DFT results

[hybrid DFT (HSE06)] diamond-cubic germanium, substitutional Si impurity adjacent to a F interstitial, lowest-energy structure taken separately for each charge: transition level above valence band (+1/-1) = 0.19 eV, pressure coefficient of the transition level's height above the valence band (+1/-1) = -34 meV/GPa, pressure coefficient of the transition level's depth below the conduction band (+1/-1) = 85 meV/GPa
[HISS] 4H-carborundum, C-site Al, k-type C site, M = 1 μB (q = +2), M = 2 μB (q = +1), metastable structure at q = +1 (remark: the same atoms are lower as another defect; the spin is unsure; such barriers missed their lab check, and real ones can be far lower): classical capture barrier from the configuration-coordinate curves (electron capture at charge +2) = 1.67 eV, Marcus capture barrier (electron capture at charge +2) = 0.54 eV
[hybrid DFT (HSE06)] ordered Ga0.25Al0.75P [P-43m], Ga-site Rh, atomically ordered alloy: zero phonon line (hole capture at charge -1) = 1.18 eV, relaxation energy (hole capture at charge -1) = 0.22 eV, mean phonon energy (hole capture at charge -1) = 37 meV, lower bound on the Huang Rhys factor (hole capture at charge -1) = 6.0, classical barrier to nonradiative capture (hole capture at charge -1) = 1.04 eV, emission peak if radiative (hole capture at charge -1) = 0.96 eV
[HISS] vacant As site near the boundary between Al2O3 and In0.5Ga0.5As(110), 5.0 Å into the In0.5Ga0.5As from interface 1, the upper (110) face of In0.5Ga0.5As against Al2O3, at a site bonded to 2 Ga + 2 In, Fermi level at the VBM of In0.5Ga0.5As, against grey As (remark: one site in one model; not checked against measurements): formation energy (charge 0) = 3.46 eV
[r²SCAN+rVV10] a free-standing (101) film of 5 cation layers cut from tetragonal (P42/nmc) HfO2, indexed on a 3.6 × 3.6 × 5.2 Å cell, with 4 H2O taken up on each face per 45 Å² cell (remark: this method missed its lab check; the bare film is only metastable; it may have no barrier to the lower form; only metastable): energy change from the bare film (per H2O taken up, negative if favorable) = -1.304 eV
[harmonic transition-state theory on optB88-vdW//rev-vdW-DF2] reaction Cu(dmap)2* → Cu(dmap)* + dmap* on Al-terminated θ-CuAl2(001) precovered with 5.5 C2H5 per nm², 1.83 nm² cell, dmap: 1-dimethylamino-2-propoxide (remark: the same calculation in rev-vdW-DF2 missed its lab check on clean surfaces' barriers; the surface itself rearranges; the layer rearranges into a higher form than its reference, and a lower one may exist; an adsorbed state may be short-lived; it may split as it lands; may be too fast, as any rise to the separated fragments isn't counted): log10 of the forward rate constant in s⁻¹ (200 °C) = 7.0, log10 of the forward rate constant in s⁻¹ (300 °C) = 8.0, log10 of the forward rate constant in s⁻¹ (400 °C) = 8.6
[r²SCAN on r²SCAN+rVV10 geometries] bare Si(111) reconstructed 2×2 with adatoms and rest atoms, surface Si atom (bonded to 3 Si, and to Si of the adsorbate; 1.0 Å below the adsorbate-free surface's top heavy atom) beside reacted SiMe3Cl (split into C3H9Si (on Si) and Cl (on Si)), θ = 0.65 nm⁻² (remark: the real surface's full reconstruction is left out; other products may be lower): Bader charge of Si (ground state) = 0.04 e, Bader charge of Si (with the core hole, counting its charge) = -1.55 e
[hybrid DFT (HSE06)] hexagonal lanthanum sesquioxide, native O interstitial, spin magnetic moments of 0 and 1 μB in charge states +2 and +1, respectively, metastable in charge state +1 (remark: one charge is never the lowest (negative U); such values missed their lab check): effective phonon energy (charge +2, along the +2/+1 configuration coordinate) = 63 meV, effective phonon energy (charge +1, along the +2/+1 configuration coordinate) = 23 meV
[LAK on r²SCAN geometries] amorphous indium gallium zinc oxide with an atomic ratio of In:Ga:Zn = 2:3:1, O atom (bonded to 2 In and 1 Ga; 3.29 Å from the defect) at an O vacancy holding two H (charge +2; as one H on metal and a hydroxyl; the missing O was bonded to 2 In and 1 Ga; nearest metals Ga at 1.8 Å, In at 2.1 Å, In at 2.5 Å, Ga at 2.9 Å and Zn at 3.1 Å) (remark: such values missed their lab check; a learned potential made the glass): quadrupole coupling C_Q of ¹⁷O = 4.82 MHz
[r²SCAN on HSE06 geometries] beta-Ga2O3 [C2/m], Ca on Ga's site next to interstitial H, charge +1, spin 1/2, on the Ga site with 6 O at a mean 2.00 Å, about C1 symmetry, nucleus: Ga with 6 O at 1.94 to 2.07 Å, 2.07 Å from the atom with the most spin (remark: the isotropic part lacks core polarization; in a test radical the isotropic part was over 25% off the all-electron value): isotropic ⁶⁹Ga hyperfine coupling a = -43.4 MHz, axial ⁶⁹Ga hyperfine coupling b (A∥ = a + 2b) = -0.57 MHz
[transition-state theory on r²SCAN+rVV10] a-GeS2, reaction S-S + H2O → S-OH + H-S of one molecule with one S-S bond, one bond, 2.06 Å, low-TS site, attacked S: 1 S, 1 Ge, leaving S: 1 S, 1 Ge, at 106° to the bond (remark: not checked against measurements; a learned potential made the glass; other bonds change too; no tunnelling or back reaction): log10 of the prefactor in s⁻¹ (including the zero-point term, 25 °C) = 13.4, log10 of the rate constant in s⁻¹ (once the molecule is beside the bond, 400 °C) = -2.6, log10 of the rate per bond in s⁻¹ (in equilibrium with the gas at 1 bar, 400 °C) = -8.2, log10 of the prefactor in s⁻¹ (including the zero-point term, 400 °C) = 13.4, log10 of the rate constant in s⁻¹ (once the molecule is beside the bond, 900 °C) = 4.2, log10 of the rate per bond in s⁻¹ (in equilibrium with the gas at 1 bar, 900 °C) = -2.0
[ωB97M-V with measured sublimation enthalpies and rev-vdW-DF2's formation energy of the solid] reaction Co(iPr-dad)2(g) + Si2Cl6(g) + H2(g) → CoSi2(s) + 6 C2H4(g) + 4 HCN(g) + 6 HCl(g), iPr-dad: 1,4-diisopropyl-1,4-diazabutadiene (remark: this method missed its lab check): reaction enthalpy at 298 K = 12.07 eV
[RPBE//rev-vdW-DF2] surface step CH3OH* + F* → CH3O* + HF* on an Rh(111) slab carrying 9.9 preadsorbed F atoms per nm², A = 1.01 nm² (remark: not checked against measurements; an adsorbed state may be short-lived): reaction energy (each species adsorbed separately) = -0.36 eV
[r²SCAN+rVV10] antipolar orthorhombic (Pbca) ZrO2 with Mg on 3.12% of the cation sites, compensating vacancies on 1.56% of the O sites and uncompensated vacancies on 3.12% of the O sites, stress-free, one quasi-random Zr31MgO61 cell: effective coordination number of Mg = 5.9, mean bond length of Mg = 2.129 Å, effective coordination number of Zr = 6.5, mean bond length of Zr = 2.142 Å, effective coordination number of O = 3.4, mean bond length of O = 2.141 Å
[hybrid DFT (HSE06)] alpha-quartz silicon(IV) oxide [P3221], Si-site Ga adjacent to O-site S, lowest-energy structure taken separately for each charge (remark: the supercell may bias an open shell's anisotropy; not checked against measurements): lowest principal value of the elastic dipole (positive if it expands the crystal) (charge 0) = 1.1 eV, middle principal value of the elastic dipole (positive if it expands the crystal) (charge 0) = 3.7 eV, highest principal value of the elastic dipole (positive if it expands the crystal) (charge 0) = 8.9 eV
[PBEsol ΔSCF on r²SCAN+rVV10 geometries] bare, unpassivated (1-102) surface of the α polymorph of Al2O3, C atom (bonded to 2 H, O and C) of intact adsorbed EtOH, θ = 0.82 nm⁻²: core-level C 1s binding energy (from the vacuum level of the adsorbate-free surface, calibrated to one measured line) = 292.31 eV
[r²SCAN on r²SCAN+rVV10 geometries] substrate-free Hf0.5Zr0.5O2 film 5 cation layers thick, cut parallel to the (111) plane of the non-polar Pbcn crystal, 1 HF adsorbed on each side of the slab per 48 Å² cell, Hf and Zr on alternating planes, indexed to a 4.9 × 5.7 × 5.2 Å bulk cell (remark: not checked against measurements): energy of the crystal that it was cut from relative to the bulk monoclinic (P21/c) phase = 107.4 meV per cation
[LC-ωPBE-D3(BJ)/SMD//B3LYP-D4] wet-etch step in which aqueous OH⁻ breaks the Si-N bond of the SiCN cluster model SiF3-N(CH3)2, 3 additional explicit water molecules, 1 M etchant, associative mechanism (remark: this method missed its lab check; the change with temperature is unreliable; ωB97M-V's Si-N barriers are far below those from measured etch rates): log10 of the Eyring rate per bond in s⁻¹ (80 °C, 1 mol/L of etchant) = 4.1
[PBEsol ΔSCF on HSE06 geometries] amorphous Al2O3 on amorphous InGaZnO4, In atom (bonded to 5 O at 2.06 to 2.22 Å; 3.3 Å from the defect's centre; 1.3 Å into the amorphous InGaZnO4 from the interface) at an O vacancy with added S (charge +2; 0.7 Å into the amorphous InGaZnO4 from the interface) in a stack (remark: atoms' shifts narrowly missed their lab check; one small model of the interface; includes a wider rearrangement of the stack; atoms move off their sites): core-level In 3d binding-energy shift (relative to the same atom without the defect) = 0.09 eV, initial-state part of the In 3d shift (relative to the same atom without the defect) = 0.13 eV, final-state (screening) part of the In 3d shift (relative to the same atom without the defect) = -0.04 eV
[ωB97M(2) with measured sublimation enthalpies and rev-vdW-DF2's formation energy of the solid] reaction TiCpCl3(g) + 17 AlH(CH3)2(g) → TiAl(s) + 13 Al(CH3)3(g) + 3 AlCl(g) + 7/2 H2(g) (remark: the same calculation in ωB97M-V missed its lab check): reaction enthalpy at 298 K = -4.86 eV
[r²SCAN+rVV10] a-Zn2SiO4, reaction Zn-O + CH3OH → Zn-OCH3 + H-O of one molecule with one Zn-O bond, representative site with a 2.11 Å Zn–O bond, target Zn bound to 4 O, leaving O bound to 1 Si and 3 Zn inclined at 83°, 85° and 125° to the bond, pristine site without the molecule (remark: a learned potential made the glass): Bader charge of the attacked Zn = 1.39 e, Bader charge of the leaving O = -1.49 e
[hybrid DFT (HSE06)] zinc-blende indium monophosphide, In-site Sb, spin state with total moment 0 μB for defect charge +2 and 1 μB for defect charge +1 (remark: such values missed their lab check): relaxation energy (charge +2, from the geometry of charge +1) = 0.27 eV, Huang Rhys factor (charge +2, from the geometry of charge +1) = 10, effective phonon energy (charge +2, along the +2/+1 configuration coordinate) = 25 meV, relaxation energy (charge +1, from the geometry of charge +2) = 0.27 eV, Huang Rhys factor (charge +1, from the geometry of charge +2) = 11, effective phonon energy (charge +1, along the +2/+1 configuration coordinate) = 24 meV
[PBEsol on r²SCAN geometries] Ta4N5 [I4/m], Ta-site Ti (remark: not checked against measurements): solution energy (against bulk Ti and bulk Ta) = -1.26 eV
[DD-PBE0 on HSE06 geometries] β-trisilicon tetranitride, Ir interstitial, charge +2, spin 1/2, about Ci symmetry, nucleus: Si with 4 N at 1.71 to 1.76 Å, 3.51 Å from the atom with the most spin, mean of 2 alike: net spin on the atom (in its Voronoi cell) = 0.003 electrons
[r²SCAN ΔSCF on HSE06 geometries] HfO2 on Si(001) with an interfacial SiO2 layer, Hf atom (bonded to 7 O at 2.01 to 2.39 Å; 2.3 Å from the defect's centre; 2.0 Å into the amorphous HfO2 from the SiO2/HfO2 interface nearest the channel's upper face) at an O vacancy (charge +2; 3.5 Å into the amorphous HfO2 from the SiO2/HfO2 interface nearest the channel's upper face) in a stack (remark: atoms' shifts narrowly missed their lab check; one small model of the interface; atoms move off their sites; the defect has rebonded away from its first site; a final state kept from drawing electrons into an empty level; the frozen core made Hf's shifts 21% too large in test molecules): core-level Hf 4f binding-energy shift (relative to the mean line inside the amorphous HfO2 without the defect) = 0.56 eV
[DFT-PBEsol] bulk diffusion of F in Ir (remark: the same calculation in r2SCAN missed its lab check): migration barrier of the pair of substitutional F and a vacancy on Ir sites = 2.63 eV, migration barrier of the interstitial F = 1.30 eV
[rev-vdW-DF2] Hf(CH3O)/HfSi(210) adsorption system (Si-terminated surface, crystal axes chosen so that b < c < a): shortest bond from adsorbate Hf to surface Si = 2.50 Å, shortest bond from adsorbate Hf to surface Hf = 3.06 Å, shortest bond from adsorbate O to surface Hf = 2.22 Å, C-H bond length within the adsorbate = 1.10 Å, Hf-O bond length within the adsorbate = 2.05 Å, C-O bond length within the adsorbate = 1.43 Å
[hybrid DFT (HSE06)] h-boron nitride [P63/mmc], B-site Mg adjacent to a N-on-B antisite, at the measured lattice, charge +2, spin 1/2, about C1 symmetry, nucleus: N with 3 B at 1.44 to 1.46 Å, 2.41 Å from the atom with the most spin: net p spin on the atom (in its PAW sphere) = 0.036 electrons
[DFT-PBEsol] wurtzite ZnO [P63mc], Ba on Zn's site, neutral: on-site force constant of Ba (softest direction) = 10.5 eV/Å², on-site force constant of Ba (intermediate direction) = 10.8 eV/Å², on-site force constant of Ba (stiffest direction) = 10.8 eV/Å²
[DFT (r2SCAN)] rutile tin(IV) oxide [P42/mnm], Sn-site Rh, spin state with total moment 1 μB for defect charge 0 and 0 μB for defect charge -1 (remark: this method missed its lab check): transition level above valence band (0/-1) = 1.65 eV, transition level below conduction band (0/-1) = 0.13 eV
[DD-RSH-CAM] Zn4SeS3 [P-43m], Sb on Zn's site, an ordered alloy: transition level above valence band (+1/0) = 2.54 eV, transition level below conduction band (+1/0) = 1.17 eV, transition level above valence band (0/-1) = 3.13 eV, transition level below conduction band (0/-1) = 0.58 eV
[DFT-PBEsol] polar orthorhombic (Pca21) ZrO2 with Al on 3.12% of the cation sites and V on 3.12% of the cation sites, stress-free, one quasi-random Zr30AlVO64 cell, single domain, axis 1 the long one and 3 along the polarization as counted from fluorite (remark: not checked against measurements): elastic constant C11 = 306 GPa, elastic constant C22 = 356 GPa, elastic constant C33 = 360 GPa, elastic constant C23 = 122 GPa, elastic constant C13 = 98 GPa, elastic constant C12 = 121 GPa